First-principles data

Formula & Case & Method & z(207.97 fs) − z(0) for WCl2 [Å] & z(283.88 fs) − z(0) for WCl2 [Å] \\
\hline
clean W(110) + 7.1 Cl/nm² & recoil ejection of WCl2 from the surface, WCl2 kicked as a unit along the outward surface normal, shared ligands included, bound by 10 W-W and 4 Cl-W bonds, W 1.93 Å below the topmost atom, 0.85 nm² supercell, T = 0 K, one 11.87 eV recoil trajectory & r2SCAN molecular dynamics & 3.51 & 4.01 \\